First-principles data

CaAgZn (space group Pnma)
functional: r2SCAN
ρ: 5.42 g/cm3
E<sub>compound</sub> − E<sub>competing</sub> phases: -1 meV/atom
cohesive energy of the solid: 2.44 eV atom⁻¹
D(E<sub>F</sub>): 0.55 per eV per atom

rhombohedral Ir<sub>12</sub>Ba<sub>7</sub>B<sub>12</sub> (space group R-3m, #166)
functional: r2SCAN
ρ: 9.91 g/cm3
E<sub>compound</sub> − E<sub>competing</sub> phases: -6 meV/atom
cohesive energy of the solid: 6.21 eV atom⁻¹
D(E<sub>F</sub>): 0.24 per eV per atom

tetragonal AlLiNa<sub>2</sub>F<sub>6</sub> (space group I4<sub>1</sub>22, #98)
functional: r²SCAN+rVV10
ρ: 2.82 g/cm3
cohesive energy of the solid: 4.73 eV atom⁻¹

orthorhombic RuSc<sub>3</sub>C<sub>4</sub> (space group Immm, #71)
functional: r²SCANh
ρ: 5.15 g/cm3

monoclinic PdOsAs<sub>4</sub> (space group Pc, #7)
functional: r²SCAN+rVV10
ρ: 9.24 g/cm3
cohesive energy of the solid: 4.51 eV atom⁻¹

tetragonal Nb<sub>2</sub>BaNa<sub>2</sub>O<sub>7</sub> (space group I4/mmm, #139)
functional: r2SCAN
ρ: 4.88 g/cm3
E<sub>compound</sub> − E<sub>competing</sub> phases: 27 meV/atom
cohesive energy of the solid: 5.90 eV atom⁻¹

tetragonal Ag<sub>2</sub>NaAs<sub>2</sub> (space group I4/mmm, #139)
functional: r2SCAN
ρ: 6.11 g/cm3
E<sub>compound</sub> − E<sub>competing</sub> phases: 46 meV/atom
cohesive energy of the solid: 2.70 eV atom⁻¹
D(E<sub>F</sub>): 0.21 per eV per atom

hexagonal BeLaSi (space group P-6m2, #187)
functional: LDA
ρ: 5.07 g/cm3
D(E<sub>F</sub>): 1.08 per eV per atom

orthorhombic calcium zirconium trioxide
functional: PBEsol
ρ: 4.68 g/cm3
measured: density = 4.621 g/cm³ (perovskite type, X-ray cell volume)

caesium silver indium chloride double perovskite
functional: r²SCAN+rVV10
ρ: 4.11 g/cm3
E<sub>compound</sub> − E<sub>competing</sub> phases: -20 meV/atom
cohesive energy of the solid: 3.28 eV atom⁻¹

orthorhombic IrVGe (space group Pnma, #62)
functional: r2SCAN
ρ: 11.72 g/cm3
E<sub>compound</sub> − E<sub>competing</sub> phases: 87 meV/atom
cohesive energy of the solid: 5.70 eV atom⁻¹
D(E<sub>F</sub>): 0.09 per eV per atom

KTaO3 (space group Pm-3m)
functional: r²SCAN+rVV10
ρ: 7.05 g/cm3
E<sub>compound</sub> − E<sub>competing</sub> phases: -104 meV/atom
cohesive energy of the solid: 6.55 eV atom⁻¹
measured: density = 7.015 g/cm³ (cubic, single crystal)

Ta2Nb (space group I4/mmm)
functional: r2SCAN
ρ: 13.96 g/cm3
cohesive energy of the solid: 7.45 eV atom⁻¹
D(E<sub>F</sub>): 1.30 per eV per atom

hexagonal lanthanum aluminum germanide (space group P6<sub>3</sub>/mmc, #194)
functional: r2SCAN
ρ: 5.58 g/cm3
cohesive energy of the solid: 4.58 eV atom⁻¹
D(E<sub>F</sub>): 0.283 per eV per atom

tetragonal tantalum monoarsenide (space group I4<sub>1</sub>md, #109)
functional: r2SCAN
ρ: 12.25 g/cm3
E<sub>compound</sub> − E<sub>competing</sub> phases: -54 meV/atom
cohesive energy of the solid: 6.05 eV atom⁻¹
D(E<sub>F</sub>): 0.05 per eV per atom

BiClF2 (space group R3m)
functional: r²SCAN+rVV10
ρ: 6.48 g/cm3
E<sub>compound</sub> − E<sub>competing</sub> phases: 36 meV/atom
cohesive energy of the solid: 3.53 eV atom⁻¹